Calculated properties

When MoWO5 [I4mm] is calculated with WC, the density of states within about 0.2 eV of the Fermi level is 0.389 states/eV per atom.